First-principles data

Calculations on In incorporated on the Ag sublattice (InAg) in Ag3Pt [Pm-3m] (on 1 of 24 sublattice sites) with PET-OMAD-S (machine-learned potential) yield a substitution energy of -1.19 eV.
Calculations on the (100) surface of BaPt2GeBi [P21/m] (9.5 Å film) with r²SCAN yield a surface formation energy of 0.61 J/m2.
With r²SCAN, we obtain for vanadium incorporated on the Sn sublattice in SnHgAg2Se4 [Pmn21] (on 1 of 4 sublattice sites) an a-axis lattice constant of 8.409 Å, a unit-cell edge length b of 7.442 Å, a cell length c of 7.071 Å, an average nearest-neighbor distance at the 4-coordinate dopant site of 2.363 Å and a change in cell volume per atom of -1.905 %.
Calculations on a neutral vanadium antisite on the Ge site in WV6Ge [Pm-3] (32-atom supercell) with r2SCAN+SOC yield a DOS within ~0.4 eV of EF of 0.947 states/eV per atom.
With HSE, we obtain for Pb substituting for Si in Hf3Si2 [P4/mbm] (1 in 12) a DOS within ~0.4 eV of EF of 0.503 states/eV per atom.
With HISS+SOC, we obtain for the (1 1 0) face of AuSr2Sb [Fm-3m] (d_slab = 5.5 Å) a theoretical bandgap energy of 0.77 eV.
Calculations on a two-dimensional crystal of ZnSnS2 [Cm] (3-layer slab) with HSE06+D3 yield a cleavage energy of 0.31 J/m2.
With HSE, we obtain for a neutral P-site vacancy (VP) (site 3 of 7) in Al3GaIn3P7 [Cm] (42-atom supercell) (remark: doubtful) a theoretical largest spacing between adjacent energy levels near the Fermi level of 0.561 eV, a total magnetic moment per cell of 0.500 μB and a max. atomic spin moment ms of 0.117 μB.
Calculations on the (0 1 0) face of AlGa2AsTe3 [Cm] (d_slab = 6.1 Å) with HSE yield a surface formation energy of 0.41 J/m2.
With r²SCAN, we obtain for F incorporated on the N sublattice (FN) in Ta2CN [P-3m1] (on 1 of 8 sublattice sites) a substitution energy of 0.30 eV.
With HSE, we obtain for Ru2MoSi [P4/mmm] a DOS within ~0.2 eV of EF of 0.393 states/eV per atom and a mean carrier speed at the Fermi energy of 7.175 10⁵ m/s.
Calculations on Mn incorporated on the Ge sublattice (MnGe) in Fe3Ge [Fm-3m] (on 1 of 8 sublattice sites) with PBEsol+DMFT yield a largest local d moment surviving at long times in the paramagnet of 3.087 μB and an instantaneous d-shell moment (maximum over sites) of 3.361 μB.
Calculations on IrV2WO8 [Imm2] with r²SCAN yield an a-axis lattice constant of 6.527 Å, a unit-cell edge length b of 6.607 Å and a cell length c of 5.865 Å.
With LDA, we obtain for CuPt5Mg2 [I4/mmm] a DOS within ~0.4 eV of EF of 0.606 states/eV per atom.
With r²SCAN, we obtain for a neutral Zn-site vacancy (VZn) (next to 2 Ag, 1 La and 11 Zn) in Zn10Ag2La [P-1] (26-atom supercell) an average displacement of first-nearest-neighbor atoms away from the defect site of 0.016 Å and a largest host-atom relaxation distance of 0.153 Å.
With r2SCAN+SOC, we obtain for the (0 1 0) face of Pd2SrSb [Pnma] (d_slab = 10.6 Å) (remark: doubtful: it includes the strain energy of another functional's geometry) a surface formation energy of 1.03 J/m2.
Calculations on the (1 1 0) face of ZnRhHfSc [P4mm] (d_slab = 4.6 Å) with GGA-PBEsol yield a theoretical bandgap energy of 0.00 eV.
With TASK, we obtain for the (1 0 0) face of GaAu5Sr [I-4m2] (d_slab = 7.1 Å) a work function Φ of 4.15 eV.
Calculations on MgCa2Se3 [Immm] with HSE yield a theoretical minimum direct band gap of 3.375 eV.
With HSE, we obtain for PtIn4 [P4/nbm] (remark: doubtful) a DOS within ~0.2 eV of EF of 0.349 states/eV per atom.
With GGA-PBEsol, we obtain for As incorporated on the Se sublattice (AsSe) (site 3 of 3) in ordered Mg0.375Zn0.625S0.625Se0.375 [Pm] (on 1 of 6 sublattice sites) a substitution energy of 2.21 eV.
Calculations on Cu incorporated on the Hg sublattice (CuHg) (next to 1 Cl and 1 P) in Hg2PCl2 [C2/m] (on 1 of 12 sublattice sites) with HSE (remark: doubtful: it includes the strain energy of another functional's geometry) yield a substitution energy of 0.59 eV.
Calculations on the (0 1 0) face of HgGeSe [P21/m] (d_slab = 5.9 Å) with r²SCAN yield a surface formation energy of 0.27 J/m2.
With GGA-PBEsol, we obtain for In incorporated on the Mn sublattice (InMn) in MnLaCsCl6 [P312] (on 1 of 6 sublattice sites) a total magnetic moment per cell of 26 μB and a max. atomic spin moment ms of 4.449 μB.